DFT results

At the LAK on r2SCAN geometries level, an O atom (bonded to 2 In, 1 Ga and 1 Zn; 3.62 Å from the defect) at interstitial H (charge +1; as a hydroxyl; nearest metals In at 2.6 Å, In at 2.7 Å, Zn at 3.0 Å, Zn at 3.6 Å and Zn at 3.8 Å) in low-density amorphous InGaZnO4 (4.75 g/cm³) (remark: such values missed their lab check; a learned potential made the glass) shows a ¹⁷O quadrupole coupling constant (C_Q) of -4.01 MHz.